{"formula": "0.8 O atoms nm⁻² on initially bare Si₀.₅Ge₀.₅(100) with p(2×2) buckled dimers", "case": "1.23 nm² supercell", "xc": "r²SCAN+rVV10", "remark": "a rebuilt layer, which a real surface needn't reach; one random arrangement of the alloy; this method missed its lab check on level shifts", "highest occupied energy level in the top half of the slab with respect to vacuum [eV]": -5.30, "E_LUMO − E_vac for the upper half of the slab [eV]": -4.62}
{"formula": "4H-SiC(000-1)–H (one H per topmost C) after Cl substitution at 12.2 sites per nm²", "case": "0.98 nm² supercell", "xc": "r²SCAN+rVV10", "remark": "a rebuilt layer, which a real surface needn't reach; on the hexagonally stacked one of this polytype's two terraces; this method missed its lab check on level shifts", "highest occupied energy level in the top half of the slab with respect to vacuum [eV]": -5.60, "E_LUMO − E_vac for the upper half of the slab [eV]": -3.94}
{"formula": "bare tetragonal SrTiO₃(001), TiO₂-ended, after 9.9 O per nm² were each replaced by 2 F", "case": "1.21 nm² supercell", "xc": "HSE06//r²SCAN+rVV10", "remark": "a rebuilt layer, which a real surface needn't reach; the slab may be too thin", "highest occupied energy level in the top half of the slab with respect to vacuum [eV]": -8.29, "E_LUMO − E_vac for the upper half of the slab [eV]": -4.26}
{"formula": "(001) surface of monoclinic WO₃, bare at first, after ligand exchange of 3.7 O per nm² at a ratio of 2 F per O", "case": "1.08 nm² supercell", "xc": "HSE06//r²SCAN+rVV10", "remark": "a rebuilt layer, which a real surface needn't reach", "highest occupied energy level in the top half of the slab with respect to vacuum [eV]": -10.35, "E_LUMO − E_vac for the upper half of the slab [eV]": -7.10}